{"compound": "clean monoclinic ZrO₂(1̄11) slab", "system": "surface Zr atom (bonded to 6 O, and to Cl of the adsorbate; 1.4 Å below the adsorbate-free surface's top heavy atom; one of 4 alike) beside intact adsorbed HfCl4, adsorption density 0.75 nm⁻²", "method": "r2SCAN on r2SCAN+rVV10 geometries", "remark": "partly dissociated, with a bond stretched by over 18%", "Bader atomic charge q(Zr) in the electronic ground state [e]": 2.63, "net Bader charge of the core-ionized zirconium atom, core-hole charge included [e]": 2.66, "range of initial-state Zr 3d5/2 core-level shifts among like atoms (max − min) [eV]": 0.22}